Simulation summary

Calculations on O6 S2 Si1 (space group P2$_1$/c, #14) with r²SCAN yield a V/N of 12.2 A^3/atom.

Calculations on In4Ga2Al2Sb3As5 (space group Amm2) with MACE-MPA-0 (machine-learned potential) yield a V/N of 28.8 A^3/atom.